First-principles data

When the (11-20) surface of ordered KCd0.5Zn0.5Bi (space group P-6m2, #187) (4.8 Å slab) is calculated with PBEsol, the calculated minimum direct band gap is 1.036 eV.
We ran PBE+D3(BJ) on a sheet of CrSiTe3 (space group R-3) (2 layers) and found that its cleavage energy is 0.45 J/m^2.
We ran PBEsol on the (001) surface of Mo (15.8 Å slab) and found that its calculated E_gap is 0.00 eV. As measured, bulk Mo (Im-3m) has a band gap of 0 eV (a metal, no gap).
When Hf2ZrS2Se4 (space group P3m1, #156) is calculated with r2SCAN+D3(BJ), the length of lattice vector a is 3.718 Å and the lattice constant c is 18.24 Å.
We ran PBE on the (11-20) surface of ScTaC2 (space group R-3m) (4.8 Å film) (remark: doubtful: it includes the strain energy of another functional's geometry) and found that its surface energy γ is 3.38 J/m^2.
When the neutral point defect V_N (next to 4 Ti and 2 Zr) in ordered Zr0.25Ti0.75N (space group Cmmm, #65) (calculated in a cell of 32 atoms) is calculated with PBE, the average outward displacement of the defect's nearest neighbors is 0.067 Å and the largest displacement of a host atom is 0.099 Å.
When GeSiO4 (space group C2221) is calculated with PBE, the V/N is 15.3 Å^3/atom.
We ran PBE on the neutral point defect V_P (site 1 of 4) in ordered AlP0.8As0.2 (space group R3m, #160) (calculated in a cell of 30 atoms) and found that its average outward displacement of the defect's nearest neighbors is -0.220 Å and its largest displacement of a host atom is 0.466 Å.
We ran LAK on Sn substituting for In in InP (space group I-4m2) (under +2% of biaxial strain in the (001) plane, 1 in 16) (remark: doubtful: it includes the strain energy of another functional's geometry) and found that its energy of substitution is 1.66 eV.
We ran PBEsol on LuCuAuIn (space group F-43m, #216) and found that its crystal density is 12.42 g/cm^3, its average nearest-neighbor distance ⟨dNN⟩ is 2.880 Å, its length of lattice vector a is 6.652 Å, its average distance d_avg from Au to the 8 nearest atoms is 2.880 Å and its average distance d_avg from Cu to the 8 nearest atoms is 2.880 Å.
We ran r2SCAN on the point defect As_Ge (next to 1 Ge and 3 Sn) in ordered Sn0.25Si0.25Ge0.5 (space group P3m1, #156) (biaxial ε∥ = +2% on (0001), 25% As) and found that its D(E) averaged from about 0.4 eV below to about 0.4 eV above EF is 0.349 states/eV per atom.
When the point defect Al_Si in CdZnSiO4 (space group I212121, #24) (1-in-4 replacement) is calculated with MACE-MPA-0 (machine-learned potential), the energy of substitution is 1.50 eV.
When the neutral point defect Mo_Se (site 1 of 4) in ordered W0.25Mo0.75Se2 (space group Pmm2, #25) (calculated in a cell of 24 atoms) is calculated with HSE06, the calculated maximum bandgap in the neighbourhood of the Fermi energy is 0.885 eV, the calculated occupied-unoccupied gap is 0.885 eV and the largest atomic spin magnetic moment is 2.146 Bohr magnetons.
When Ti3VCN (space group Imm2, #44) is calculated with PBE, the D(E) averaged from about 0.2 eV below to about 0.2 eV above EF is 0.535 states/eV per atom.
We ran PBEsol on the (110) surface of Ni (11.0 Å slab) and found that its vacuum work function is 4.65 eV. Experiment gives it a work function of 5.04 eV (fcc, single crystal, (110) face, photoemission).
When the neutral point defect V_Hf in ordered Hf0.5Ti0.5O2 (space group Pmc21, #26) (calculated in a cell of 24 atoms) is calculated with LDA, the M_tot per cell is 2 Bohr magnetons and the largest atomic spin magnetic moment is 0.597 Bohr magnetons.
When the neutral point defect V_In (site 1 of 3) in ordered In0.75Al0.25N (space group R3m, #160) (32-atom supercell, referenced to the pure elements) is calculated with PBE (remark: doubtful), the E_form is 5.99 eV.
We ran r2SCAN on Sr substituting for Ba in 2H-BaCoO3 (space group P63/mmc) (25% Sr) and found that its DOS spin polarization near EF is -93.74 %, its M_tot per cell is 4 Bohr magnetons and its largest atomic spin magnetic moment is 0.805 Bohr magnetons.
We ran LAK on the point defect In_Si in 2H-SiC (space group P63mc, #186) (1-in-18 replacement) (remark: doubtful: the moment doesn't fit the electron count, so bands are partly filled on this k-mesh) and found that its M_tot per cell is 0.849 Bohr magnetons and its largest atomic spin magnetic moment is 0.091 Bohr magnetons.
When a 2D slab of 1T-HfS2 (N = 4 layers) is calculated with LDA, the calculated E_gap is 0.93 eV. In the lab, bulk HfS2 (P-3m1) shows a band gap of 2.0 eV (indirect).
When BaTiO3 (space group Cmm2, #35) (ε_biaxial = +2.4%, strain plane (110)) is calculated with HSE03, the calculated maximum bandgap in the neighbourhood of the Fermi energy is 2.991 eV and the calculated occupied-unoccupied gap is 2.991 eV. In experiments on BaTiO3 (P4mm), the band gap is 3.3 eV (n-type).
When the (11-20) surface of ordered Si0.5Ge0.5 (space group P3m1, #156) (4.0 Å layer with hydrogen surface passivation) is calculated with HSE06@PBE, the calculated E_gap is 2.75 eV. Experimentally, Si0.5Ge0.5 (alloy, amorphous) has an optical gap of 1.43 eV (film, hydrogenated a-Si,Ge:H, about 50 at.% Ge, magnetron sputtered, Tauc plot).
We ran r2SCAN on the (110) surface of thortveitite-type Mg2As2O7 (space group C2/m, #12) (15.5 Å slab) (remark: doubtful: the cells may differ in a second way, such as a distortion that only some of them made, so their differences needn't come from the stated change) and found that its surface energy γ is 0.61 J/m^2.
We ran PET-OMAD-S (machine-learned potential) on a sheet of In3GaTe2SeS and found that its average in-plane Young's modulus of the sheet is 45.23 N/m and its ΔE_mix vs. isostructural 2D In4Te2SeS and 2D Ga4Te2SeS is 4.658 meV/atom.